DFT results

Crystal	Space group	System	Theory	Remark	Result
hexagonal niobium diboride	-	Ni at the Nb position, substitution level 1/8	HSE06 hybrid DFT	-	electronic DOS in a window of about ±0.4 eV centered on the Fermi energy 0.232 states/eV per atom
Cr3Si-type Nb₃Pt	-	Be at the Pt position, substitution level 1/8	HSE06 hybrid DFT	-	electronic DOS in a window of about ±0.4 eV centered on the Fermi energy 0.702 states/eV per atom
FeHf₃Ru₄	P4/mmm	neutral Hf-site vacancy (8-fold site), simulation box of 32 atoms	GGA-PBEsol	-	electronic DOS in a window of about ±0.4 eV centered on the Fermi energy 0.688 states/eV per atom; spin polarization around the Fermi energy 15.63 %; maximum spin magnetic moment on a single atom 3.137 μB
AsOSc₂	R3̄m	Ge at the As position, substitution level 1/7	vdW-DF-cx	-	electronic DOS in a window of about ±0.4 eV centered on the Fermi energy 0.397 states/eV per atom
AlNiS₂	I4̄2d	-	r2SCAN meta-GGA	-	electronic DOS in a window of about ±0.4 eV centered on the Fermi energy 0.434 states/eV per atom; spin polarization around the Fermi energy -97.97 %; maximum spin magnetic moment on a single atom 0.879 μB
Cu₆NbO₈	Fm3̄m	-	r2SCAN meta-GGA	-	electronic DOS in a window of about ±0.4 eV centered on the Fermi energy 0.474 states/eV per atom
Pt₃S₃Se₇Sn₂	P3m1	neutral Se-site vacancy (site 4 of 7), simulation box of 45 atoms	r2SCAN meta-GGA	-	electronic DOS in a window of about ±0.4 eV centered on the Fermi energy 0.185 states/eV per atom
AlAs₄In₃	R3̄m	-	DFT-LDA	-	electronic DOS in a window of about ±0.4 eV centered on the Fermi energy 0.481 states/eV per atom
Al₅PtRh₄	P4/mmm	-	BLYP	-	electronic DOS in a window of about ±0.4 eV centered on the Fermi energy 0.323 states/eV per atom
Al₄BaZn₃	P4/mmm	Si at the Al position, substitution level 1/16	optB88-vdW	-	electronic DOS in a window of about ±0.4 eV centered on the Fermi energy 0.338 states/eV per atom
TiMo5Ge2	P-4m2	neutral Ge-on-Mo antisite (next to 2 Ti), 32-atom cell	r2SCAN meta-GGA	-	electronic DOS in a window of about ±0.4 eV centered on the Fermi energy 0.483 states/eV per atom
YSc2RhAl3Si2	Amm2	neutral Al-on-Y antisite, 36-atom cell	r2SCAN meta-GGA	-	electronic DOS in a window of about ±0.4 eV centered on the Fermi energy 0.314 states/eV per atom
Bi₃In₄SbSn₄	P3m1	-	HSE06 hybrid DFT	-	electronic DOS in a window of about ±0.4 eV centered on the Fermi energy 0.365 states/eV per atom
V₅W₄	P3̄m1	Mo at the W position (next to 8 V), substitution level 1/16	HSE12	-	electronic DOS in a window of about ±0.4 eV centered on the Fermi energy 0.701 states/eV per atom
AuPt₄Zn₁₀	C2/m	-	SG4	-	electronic DOS in a window of about ±0.4 eV centered on the Fermi energy 0.319 states/eV per atom
GeS₃Sc₆Se₂	C2/m	-	OFR2	-	electronic DOS in a window of about ±0.4 eV centered on the Fermi energy 0.464 states/eV per atom
AlMgPt	Pnma	-	DFT-LDA	-	electronic DOS in a window of about ±0.4 eV centered on the Fermi energy 0.345 states/eV per atom
Nb2Mo3	R-3m	neutral Nb vacancy, 35-atom cell	r2SCAN meta-GGA	-	electronic DOS in a window of about ±0.4 eV centered on the Fermi energy 0.660 states/eV per atom
MgRh₂	P6₃/mmc	-	HSE12	-	electronic DOS in a window of about ±0.4 eV centered on the Fermi energy 0.429 states/eV per atom
Pd₅SiY	P4/mmm	Cu at the Pd position (12-fold site), substitution level 1/20	GGA-PBEsol	-	electronic DOS in a window of about ±0.4 eV centered on the Fermi energy 0.178 states/eV per atom
L10 NiPt	-	Ag at the Ni position, substitution level 1/16	DFT-LDA	-	electronic DOS in a window of about ±0.4 eV centered on the Fermi energy 1.695 states/eV per atom; spin polarization around the Fermi energy -21.11 %; net spin magnetic moment per cell 10.88 μB; maximum spin magnetic moment on a single atom 0.575 μB
ZrNi4Ag	F-43m	neutral Zr vacancy, 24-atom cell	rVV10	-	electronic DOS in a window of about ±0.4 eV centered on the Fermi energy 1.098 states/eV per atom; net spin magnetic moment per cell 0.000 μB; maximum spin magnetic moment on a single atom 0.000 μB
CaLa6Te8	I4/mmm	neutral H interstitial, 30-atom cell	DFT-LDA	doubtful	electronic DOS in a window of about ±0.4 eV centered on the Fermi energy 0.457 states/eV per atom
MgLa2Zn4In3	C222	Cd substituting for In (4-fold site), 1 in 9	optB88-vdW	-	electronic DOS in a window of about ±0.4 eV centered on the Fermi energy 0.448 states/eV per atom
Fe2P-type GePt₂	-	-	vdW-DF2	-	electronic DOS in a window of about ±0.4 eV centered on the Fermi energy 0.313 states/eV per atom
Cu₃GeMg₂	P6₃/mmc	Cd at the Mg position, substitution level 1/12	SCAN+rVV10	-	electronic DOS in a window of about ±0.4 eV centered on the Fermi energy 0.203 states/eV per atom
Al₂Hf₃InNiRh₂	Cm	-	HSE06 hybrid DFT	-	electronic DOS in a window of about ±0.4 eV centered on the Fermi energy 0.353 states/eV per atom
CaPd₇	Fm3̄m	neutral Pd-site vacancy (next to 12 Pd), simulation box of 32 atoms	HSE06 hybrid DFT	-	electronic DOS in a window of about ±0.4 eV centered on the Fermi energy 0.769 states/eV per atom
BaSi₃Sr	Amm2	-	GAM	-	electronic DOS in a window of about ±0.4 eV centered on the Fermi energy 0.509 states/eV per atom
Cr₂NiTe₄	I4₁/amd	neutral Cr on the Te site, simulation box of 28 atoms	GGA-PBEsol	-	electronic DOS in a window of about ±0.4 eV centered on the Fermi energy 0.626 states/eV per atom; spin polarization around the Fermi energy 31.37 %; net spin magnetic moment per cell 25.95 μB; maximum spin magnetic moment on a single atom 3.820 μB
GaIn₅S₈	I4̄	-	rev-vdW-DF2	-	electronic DOS in a window of about ±0.4 eV centered on the Fermi energy 0.244 states/eV per atom
AuRh₂Zr₂	P4/mbm	Nb at the Zr position, substitution level 1/12	HSE06 hybrid DFT	-	electronic DOS in a window of about ±0.4 eV centered on the Fermi energy 0.488 states/eV per atom